compound; method; remark; Kubo–Greenwood ρdc at room temperature [uOhm cm]
amorphous Mg0.61Ta0.32Ni0.07; r²SCAN; "a learned potential made the glass; the alloy has partly unmixed; some cells are partly ordered"; 142
amorphous W67N28P5; r²SCAN; a learned potential made the glass; 207
amorphous Ni-B-Ta (40 at.% B and 10 at.% Ta, balance Ni); r²SCAN; a learned potential made the glass; 178
amorphous Ni55Hf25Zr20; r²SCAN; a learned potential made the glass; 179
amorphous Zr0.45Si0.29Ti0.2Mo0.06; r²SCAN; a learned potential made the glass; 201
amorphous W0.71Ni0.29; r²SCAN; "a learned potential made the glass; some cells are partly ordered"; 133
amorphous Ni50Ti50; r²SCAN; a learned potential made the glass; 213
amorphous Ni0.57Zr0.35Si0.08; r²SCAN; a learned potential made the glass; 186